DFT results

Formula  Case  Functional  Remark  net atomic charge of Ba from Bader analysis, defect charge state +2 [e]
4H-SiC  Ba$_{\mathrm{Si}}$ center, Wyckoff 2a site, 4-fold coordinated by C, mean neighbour distance 1.88 Å  DFT (r2SCAN)  this charge state isn't settled  1.31